DFT results

Q: What does DFT (r2SCAN) give for the (10-12) LaPdAs surface [P63/mmc]?
A: The work function is 3.30 eV.

Task: estimate the DFT (PBE) result for the (10-11) hcp rhodium surface.
Answer: work function 5.08 eV
Experimentally, Rh (fcc, Fm-3m) has a work function of 4.98 eV (298 K).